Calculated properties

β-gallium oxide, sulfur substitutional on oxygen adjacent to an indium substitutional on gallium, charge +1, spin 1/2, on the O site with 3 Ga at a mean 1.91 Å and the Ga site with 6 O at a mean 2.00 Å, about C1 symmetry, nucleus: O with 3 Ga at 1.89 to 2.09 Å, 2.39 Å from the atom with the most spin | PBEsol on HSE06 geometries (remark: this charge is never the stable one; the sign means little, as η is near 1) | ¹⁷O quadrupole coupling constant: 3.87 MHz
near-interface oxygen vacancy in a-ZrO₂/a-Al₂O₃, interface 1, depth 4.1 Å into a-Al₂O₃, 3 aluminum neighbors | TASK (remark: one site in one model; a nearby site is lower; a lower state of another sort isn't counted; includes a wider rearrangement of the stack; not converged with the cell's size; a lower structure may be missing; the same calculation in HSE06 missed its lab check) | effective correlation energy U_eff at charge state +1: 0.16 eV
amorphous In-Ga-Zn oxide (In:Ga:Zn = 4:1:1), In atom (neighbours O at 2.08, 2.10, 2.14, 2.17 and 2.21 Å; nearest metal Zn at 3.16 Å; 2.41 Å from the defect) at an O vacancy (charge +2; the missing O was bonded to 2 In and 1 Ga; nearest metals Ga at 2.2 Å, In at 2.3 Å, In at 2.4 Å, Zn at 3.0 Å and In at 3.0 Å) | r²SCAN ΔSCF (remark: not checked against measurements; a learned potential made the glass; includes a lasting rearrangement of the glass; without the cell's charged background, about 0.2 eV higher per unit of positive charge) | XPS chemical shift ΔE_b of the In 3d level relative to its mean in the defect-free film: 0.30 eV
perovskite SrZrO₃ with 2 Y substituting for Zr and 1 O vacancy per 8 formula units, unstressed, most stable arrangement identified, Pm space group, pseudo-cubic notation with a ≤ b ≤ c | DFT-LDA (remark: not checked against measurements; includes local shifts around the defects) | average a-axis polar displacement of zirconium atoms: 0.000 Å | average b-axis polar displacement of zirconium atoms: 0.026 Å | polar displacement parallel to c averaged over zirconium sites: 0.029 Å
nickel disilicide [Fm3̄m], single additional Au atom, on a Si site, having kicked out the Si atom | r2SCAN meta-GGA | partial charge on gold from Bader analysis: -0.72 e | Au site moment, m(Au): 0 μ_B | Ω_rel: 20.1 Å³ | minimum Au-Si distance: 2.49 Å | minimum Au-Ni distance: 2.52 Å
bare Ru(0001) slab, C atom (in C14H18Ru; bonded to 3 H and C; one of 2 alike) of reacted Ru(EtCp)2 (rearranged), adsorbed at a surface density of 0.99 × 10¹⁴ per cm² | RPBE ΔSCF on r²SCAN+rVV10 geometries (remark: not checked against measurements; other products may be lower; the hole is probably overscreened in this small cell; a charge-transfer final state, so the main line may lie higher) | core-level C 1s binding-energy shift (relative to C bonded to 3 H and C in gaseous Ru(EtCp)2, after adding the adsorbate-free surface's work function): 0.12 eV
boron nitride, lattice N atom given an initial recoil energy, h-BN structure, bonded to 3 B, 192-atom cell, 0 K, r2SCAN+rVV10 lattice parameters, PKA direction [0.76 -1 0.24 -0.22] in four-index notation, 24° off-bond, 0.6 Å impact parameter on the B atom 1.3 Å ahead, individual trajectory, recoil energy 32.6 eV | RPBE on r²SCAN geometries (remark: not checked against measurements) | excess potential energy ΔE_pot over the pristine lattice at the trajectory's highest-energy snapshot: 21.91 eV
trimolybdenum silicide [Pm3̄n], iron substitutional on molybdenum | r2SCAN meta-GGA (remark: not checked against measurements) | solution energy of Fe relative to bulk Fe and bulk Mo: 1.07 eV
zinc-blende ZnSe, selenium divacancy, lowest-energy configuration for each charge state | HSE06 hybrid DFT (remark: not checked against measurements) | lowest principal elastic dipole moment at charge 0 (positive sign: defect expands the lattice): -10.9 eV | intermediate eigenvalue of the elastic dipole tensor in charge state 0 (positive for lattice expansion): -7.6 eV | largest principal value of the elastic dipole tensor in charge state 0 (positive for lattice expansion): -4.3 eV
monoclinic hafnium oxide [P2₁/c], yttrium substitutional on hafnium adjacent to an indium substitutional on hafnium, charge -1, spin 1/2, about C1 symmetry, nucleus: O with 2 Hf at 2.14 to 2.18 Å, 1 In at 2.19 Å and 1 Y at 2.32 Å, 2.47 Å from the atom with the most spin | HSE06 hybrid DFT (remark: this charge is never the stable one) | ¹⁷O A_iso: -15.7 MHz | axial component of the ¹⁷O hyperfine tensor, (A∥ − A_iso)/2: -16.0 MHz | N↑ − N↓ in the atom's Voronoi cell: 0.092 electrons | N_s↑ − N_s↓ in the atom's PAW sphere: 0.003 electrons | integrated p spin density inside the atomic PAW sphere: 0.082 electrons
reaction of one gaseous W(CH₃)₆ with one gaseous NH₃ to give solid tungsten plus one gaseous HCN and 5 gaseous CH₄ | ωB97M-V with measured sublimation enthalpies (remark: this method missed its lab check) | enthalpy change of the reaction at 298 K: -4.81 eV
gaseous PtCpMe3, name: (cyclopentadienyl)trimethylplatinum | binary-encounter-Bethe (BEB) theory on Hartree-Fock orbitals with an ωB97M-V threshold (remark: not checked against measurements) | peak total electron-impact ionisation cross-section: 25.8 Å² | electron energy at which the ionization cross section peaks: 74 eV
pristine β-Si₃N₄(101̄0), surface N atom (bonded to 3 Si; 2.0 Å below the adsorbate-free surface's top heavy atom; one of 2 alike) beside intact adsorbed BCl3, adsorbed at a surface density of 0.76 × 10¹⁴ per cm² | r²SCAN+rVV10 (remark: at best metastable, as a reacted form is lower; a bond of the surface opens) | N-Si bond length (min): 1.75 Å | maximum N–Si bond length: 1.77 Å
wurtzite AlN [P63mc], Tc on Al's site, net spin 0 μB at charge 0 and 1 μB at charge -1, in a metastable form at charge -1 | DD-r²SCAN (remark: a lower electronic state was found; such values missed their lab check) | photoluminescence linewidth at 0 K for recombination of a conduction-band electron with the defect in charge state 0: 0.60 eV | emission FWHM at 0 K for hole capture in charge state -1: 0.61 eV
gas-phase dissociation Zr(NHMe)(NMe2)3 → Zr(NMe2)3 + NHMe | B2GP-PLYP-D3(BJ)//ωB97X-D3(BJ) (remark: not checked against measurements) | D_0: 4.04 eV
SiICH₃* → SiCH₃* + I* on the Si-terminated Mo₅Si₃(110) surface | r²SCAN+rVV10//rev-vdW-DF2 (remark: not checked against measurements) | energy change of the surface reaction, each species adsorbed on its own: -0.74 eV
single Co atom adsorbed on a pseudomorphic Ru bilayer on Rh(111) | DFT (PBEsol) (remark: the added element's arrangement is assumed) | d(ad–Ru), shortest, most stable site: 2.33 Å | adatom z coordinate at its ground-state site, with the clean surface's topmost atom at z = 0: 1.69 Å | Bader charge in the most favourable adsorption site: 0.10 e | Hirshfeld spin moment (absolute value) of the adsorbed atom at its global-minimum adsorption site: 1.60 μ_B | hcp−fcc hollow-site energy difference: -0.283 eV
low-density non-crystalline InGaZnO₄ (mass density 5.53 g/cm³), O atom (of a hydroxyl; neighbours Zn at 1.97 Å (which has 4 O), Ga at 2.21 Å (5 O), In at 2.25 Å (6 O); H at 0.968 Å; 0.97 Å from the defect) at interstitial H (charge +1; as a hydroxyl; nearest metals Zn at 2.5 Å, Ga at 2.7 Å, In at 2.8 Å, Zn at 2.9 Å and Zn at 3.0 Å), 1 eV smearing, energy calibration from the experimental ZnO peak position | LAK with a full core hole on r²SCAN geometries (remark: such values missed their lab check; a learned potential made the glass) | O K-edge absorption onset at a cross section of 0.25 Mb: 533.19 eV | O K-edge XAS centroid (528–548 eV): 539.33 eV | O K-edge XANES peak energy (peak 1 of 3): 535.8 eV | energy of the 2nd of 3 maxima in the oxygen K-edge X-ray absorption spectrum: 539.4 eV | energy of the 3rd of 3 absorption maxima at the oxygen K edge: 541.8 eV
amorphous Ga-Zn oxide (Ga:Zn = 5:1), O atom (of a hydroxyl; neighbours Ga at 1.87 Å (which has 4 O), Ga at 1.91 Å (4 O); H at 1.009 Å; 1.01 Å from the defect) at interstitial H (charge +1; as a hydroxyl; nearest metals Ga at 2.4 Å, Ga at 2.5 Å, Ga at 2.5 Å, Zn at 3.0 Å and Ga at 3.1 Å) | r2SCAN meta-GGA (remark: not checked against measurements; a learned potential made the glass; without the cell's charged background, about 0.2 eV higher per unit of positive charge; with the core hole its sign may differ) | O 1s BE shift (initial state only) vs. mean O BE of the defect-free film: 1.28 eV | initial-state O 1s core-level binding energy shift relative to the same atom in the defect-free structure: 1.58 eV
adsorbate-free Pt(111) surface, ordered monolayer of the phosphonic acid C2H7O3P (R-PO(OH)2 → RPO3H* + ½ H2, R = ethyl), areal density 4.28 nm⁻², 2-molecule supercell | r²SCAN+rVV10 on rev-vdW-DF2 geometries (remark: this kind of calculation missed its lab check; such changes were mostly too negative) | Φ_coated − Φ_uncoated: -2.05 eV
coherently strained Al₀.₂₅Ga₀.₇₅N on GaN(0001), N atom (bonded to 3 Ga at 1.87 to 1.98 Å and 1 Al at 1.94 Å; 3.3 Å from the defect's centre; 4.2 Å into the Al0.25Ga0.75N from the interface at the N face (000-1) of GaN) at an N vacancy (charge +3; 4.1 Å into the Al0.25Ga0.75N from the interface at the N face (000-1) of GaN) in a stack | HSE06 ΔSCF (remark: atoms' shifts narrowly missed their lab check; one small model of the interface; the alloy is an ordered stand-in) | defect-induced shift in the N 1s binding energy of the same atom: 1.36 eV
borosilicate glass (BSG) with 4 B atoms per 15 Si atoms (Si₃₀B₈O₇₂ cell), one HF molecule | transition-state theory on r²SCAN+rVV10 (remark: not checked against measurements; the glass is a bond-switching model; may hold only below about 10^3 Pa; uncertain by an order of magnitude or more; a real film may be far more permeable; in some cells one of the path's saddles is unconfirmed, so the barrier may be too low) | log10 permeability in mol/(m s Pa) at 25 °C (dilute-gas limit, median of 5 cells): -15.6
silicon [Fd3̄m], V interstitial at the 90° Shockley partial dislocation, Burgers vector 1/6⟨112⟩, line along ⟨110⟩, glide plane (111), core structure: glide set, with the single-period reconstruction, one defect per 15.4 Å of line | r2SCAN meta-GGA (remark: this method missed its lab check; the clean core has a lower form, which was corrected for) | defect–dislocation interaction energy, attraction counted as positive, Fermi energy 0.08 eV above the valence band edge: 0.18 eV | defect–dislocation interaction energy, attraction counted as positive, Fermi energy 0.59 eV above the valence band edge: 0.57 eV
a single Co adatom on Cu(111) with Bi in a quarter of its top layer | r²SCAN+rVV10 (remark: the added element's arrangement is assumed) | energy change on exchange with a top-layer atom: -0.979 eV
wurtzite GaN [P63mc], Be on Ga's site next to interstitial F, charge 0, C1 symmetry, local vibrational mode: the 5th highest of 5, in a phonon gap | r2SCAN meta-GGA (remark: its lab check passed, but had no case like this) | harmonic ¹⁴N → ¹⁵N isotope shift for an N atom 1.53 Å from the defect F atom: -2.9 cm^-1
As vacancy complexed with 2 H near the Al₂O₃/As-terminated In₀.₅Ga₀.₅As(001) heterointerface, 1.1 Å deep in In₀.₅Ga₀.₅As, interface 1, top As-terminated In₀.₅Ga₀.₅As(001)/Al₂O₃ interface | r2SCAN meta-GGA (remark: one site in one model; one charge is only metastable; the same calculation in HSE06 missed its lab check) | (+1/0) charge transition level above the VBM of In₀.₅Ga₀.₅As: 0.66 eV | (+1/-1) charge transition level above the VBM of In₀.₅Ga₀.₅As: 0.66 eV | (0/-1) charge transition level above the VBM of In₀.₅Ga₀.₅As: 0.67 eV
gaseous Co(CO)(NO)(NMe3)⁺, doublet, cation of: carbonyl(nitrosyl)(trimethylamine)cobalt | ωB97X-D3(BJ) | cobalt–carbon distance (centre to ligand): 1.927 Å | shortest central atom–ligand distance d(Co–N): 1.840 Å | longest centre–ligand distance r_max(Co–N): 2.020 Å | smallest C–Co–N bond angle: 102 deg | widest C–Co–N angle: 149 deg | N-Co-N bond angle: 108 deg
aqueous cleavage of the Si-Si bond of SiF3-SiH2PH2 (a cluster model of phosphorus-doped silicon) by HF, 3 extra explicit H2O, [etchant] = 1 M, associative pathway | LC-ωPBE-D3(BJ)/SMD//B3LYP-D4 (remark: this method missed its lab check) | effective activation Gibbs energy at 25 °C (maximum rise above the lowest preceding minimum, reactants included): 120.1 kJ mol⁻¹ | decadic logarithm of the Eyring–Polanyi rate per bond in s⁻¹ at 25 °C with etchant at 1 mol dm⁻³: -8.3
gaseous Gd(thd)3(bipy), from the crystal with space group P1̄, 2 formula units per primitive cell, hypothetical packing copied from the Dy analogue | rev-vdW-DF2 | dipole moment μ: 6.35 D | lowest harmonic vibrational wavenumber: 14 cm^-1 | d_avg(Gd–O): 2.330 Å | d_avg(Gd–N): 2.594 Å
RuTi [Pm-3m], C trapped at a vacancy of Ti, C next to 4 Ru and 1 Ti, including the vacancy's formation, C taken from CH4 with release of H2, removed Ti referred to the pure element | r²SCAN+rVV10 on rescaled r²SCAN geometries (remark: not checked against measurements) | solution energy without ZPE correction: 6.23 eV | E_sol incl. r2SCAN ZPE: 5.64 eV
N replacing O near the interface of an amorphous Al₂O₃ layer on amorphous InGaZn₄O₇, mixed Al/Zn coordination (2 Al, 2 Zn), 0.0 Å inside a-Al₂O₃ from interface 1 | r2SCAN meta-GGA (remark: one site in one model; a metastable level in HSE06; the glass itself may hold the carrier; the same calculation in HSE06 missed its lab check) | 0/-1 trap level above the valence band edge of amorphous InGaZn₄O₇: 0.60 eV
zinc-blende AlAs [F-43m], O on As's site, net spin 1 μB at charge 0 and 0 μB at charge -1 | r2SCAN meta-GGA (remark: one vibration describes it poorly; such barriers missed their lab check, and real ones can be far lower) | classical thermal barrier for electron capture from the 1D configuration-coordinate model, starting charge state 0: 0.02 eV | Marcus activation energy for electron capture by the defect in charge state 0: 0.01 eV | hole capture barrier from Marcus theory (initial charge state -1): 0.09 eV